Computed values

BiPb<sub>2</sub>TlCs<sub>4</sub>O<sub>6</sub> (space group P2<sub>1</sub>, monoclinic)
functional: HSE06 hybrid DFT
theoretical E<sub>g</sub>: 2.40 eV

Mg5Ga6O14 (space group C2/m)
functional: HSE06 hybrid DFT
theoretical E<sub>g</sub>: 4.74 eV

MoHf (space group Pm-3m, cubic)
functional: r2SCAN meta-GGA
theoretical E<sub>g</sub>: 0.00 eV

Ga<sub>2</sub>BeSe<sub>4</sub> (space group I-4, tetragonal)
functional: DD-r2SCANH with spin-orbit coupling
theoretical E<sub>g</sub>: 3.09 eV

Ti<sub>2</sub>CoCaO<sub>6</sub> (space group R3, rhombohedral)
functional: r2SCAN+U
theoretical E<sub>g</sub>: 3.04 eV

HfTa3N4 (space group P-6m2)
functional: r2SCAN meta-GGA
theoretical E<sub>g</sub>: 0.00 eV

In<sub>3</sub>AsTe<sub>3</sub> (space group Pmm2, orthorhombic)
functional: r2SCAN meta-GGA
theoretical E<sub>g</sub>: 0.10 eV

GaAg<sub>2</sub>Rb<sub>3</sub>S<sub>4</sub> (space group P2<sub>1</sub>/c, monoclinic)
functional: r2SCAN+rVV10
theoretical E<sub>g</sub>: 2.30 eV